Simulation summary

According to r2SCAN+rVV10, the reaction O-AlEt2* + H → O-AlEt* + C2H6 (ligand's removal by a hydrogen atom; following O-H* + AlEt3 → O-AlEt2* + C2H6; the grafted Al is bonded to one O and one OH of the surface) on low-cristobalite SiO2(101) carrying 4.9 single (Q³) SiOH groups per 100 Å² (in-plane supercell area of 1.63 nm²) (remark: charges from the smooth valence density) has a transition-state Bader charge of the reacting aluminum atom of 2.23 e, a transition-state Bader charge of the reacting carbon atom of -0.56 e and a transition-state Bader charge of the reacting hydrogen atom of -0.11 e.